| formula | space group | case | theory | remark | result |
|---|---|---|---|---|---|
| α-cristobalite SiO2(101) with 4.9 single silanols per nm² | - | Mo atom (in C6H16MoN3; bonded to 3 N, and to O of the surface) of the adsorbed product of the step O-Mo(NtBu)2(NMe2)* → O-Mo(NtBu)(NMe2)(NH)* + Me2C=CH2 (earlier: Mo(NtBu)2(NMe2)2 binds at O-H and loses NMe2 as HNMe2), coverage 0.61 per nm² | r2SCAN on r2SCAN+rVV10 geometries | the product may have lower forms | net Bader charge of the molybdenum atom in the ground state 2.33 e; final-state Bader charge of Mo, including the core-hole charge 2.00 e; number of electrons gained by the adsorbate on core-hole formation from Bader analysis, which overestimates the charge transfer 0.23 |
| TiN | Fm$\bar{3}$m | molybdenum hopping between interstitial positions | r2SCAN | - | q$_{Bader}$(Mo) at the transition state 0.85 e; transition-state molybdenum magnetic moment 0.0 μ_B; V$_{rel}$ (saddle point) 26.5 Å³; minimum Mo-N distance at the transition state 1.84 Å; minimum Mo-Ti distance at the transition state 2.19 Å |
| bare Mo(110) surface | - | surface Mo atom (bonded to 10 Mo, and to O of the adsorbate; 0.1 Å above the adsorbate-free surface's top heavy atom; one of 2 alike) beside the adsorbed product of the step MoO2Cl* → MoO2* + Cl* (earlier: MoO2Cl2 dissociates at its bond to Cl), θ = 0.89 nm⁻² | r2SCAN on r2SCAN+rVV10 geometries | the product may have lower forms | net Bader charge of the molybdenum atom in the ground state 0.24 e; final-state Bader charge of Mo, including the core-hole charge -0.18 e; spread of initial-state Mo 3d5/2 binding-energy shifts over like sites (maximum minus minimum) 0.07 eV |
| Mo atom dissolved interstitially in amorphous GeSe$_{2}$ | - | charge state q = 0, arithmetic mean over cells | r2SCAN | a learned potential made the glass; the guest binds to a flaw of the glass in some cells | Q$_{Bader}$(Mo) at the initial minimum of the migration path 1.15 e; net magnetic moment (spin) before the hop 0.7 μ_B; d$_{min}$(Mo–X), X = any atom, migration initial state 2.32 Å; glass strain energy at the initial minimum of the migration path 3.92 eV |
| bare Ir(111) | - | Mo atom (bonded to 6 F, and to Ir of the surface) of intact adsorbed MoF6, coverage 0.98 per nm² | r2SCAN on r2SCAN+rVV10 geometries | partly dissociated, with a bond stretched by over 18% | net Bader charge of the molybdenum atom in the ground state 2.60 e; final-state Bader charge of Mo, including the core-hole charge 2.17 e; number of electrons gained by the adsorbate on core-hole formation from Bader analysis, which overestimates the charge transfer 1.19 |
| bare W(110) surface | - | Mo atom (in C5MoO5; bonded to 5 C, and to 4 W of the surface) of reacted Mo(CO)6 (split into C5MoO5 (on W) and CO (on W)), θ = 0.88 nm⁻² | r2SCAN on r2SCAN+rVV10 geometries | other products may be lower | net Bader charge of the molybdenum atom in the ground state 1.10 e; final-state Bader charge of Mo, including the core-hole charge 0.69 e; number of electrons gained by the adsorbate on core-hole formation from Bader analysis, which overestimates the charge transfer 1.07 |
| Mo atom dissolved interstitially in amorphous TaB$_{2}$ | - | atom relaxed after insertion at the largest voids, unweighted mean over sites | r2SCAN | a learned potential made the glass | net Bader charge on Mo in the relaxed resting position 0.56 e; Bader volume of Mo at rest 13.0 Å³; magnetic moment of Mo at rest 0.0 μ_B; d$_{min}$(Mo–X) at rest, X = any neighbouring atom 2.14 Å |
| Mo atom dissolved interstitially in amorphous Ga$_{2}$O$_{3}$ | - | charge state q = +4, arithmetic mean over cells | r2SCAN | a learned potential made the glass | Q$_{Bader}$(Mo) at the initial minimum of the migration path 2.31 e; net magnetic moment (spin) before the hop 2 μ_B; d$_{min}$(Mo–X), X = any atom, migration initial state 1.93 Å; glass strain energy at the initial minimum of the migration path 7.43 eV |
| one excess Mo atom in amorphous carbon hydrogenated to 36 at.% H | - | charge state q = 0, arithmetic mean over cells | r2SCAN | the glass is a bond-switching model; an electronic state is unsure | Q$_{Bader}$(Mo) at the initial minimum of the migration path 1.36 e; net magnetic moment (spin) before the hop 0 μ_B; d$_{min}$(Mo–X), X = any atom, migration initial state 1.92 Å; glass strain energy at the initial minimum of the migration path 4.21 eV |
| molybdenum interstitial in amorphous SiOCN with 11% hydrogen | - | charge state q = +1, lowest-energy site per supercell, averaged over supercells | r2SCAN | the glass is a bond-switching model | Bader charge on the Mo atom 1.15 e; M$_{tot}$ 3.7 μ_B |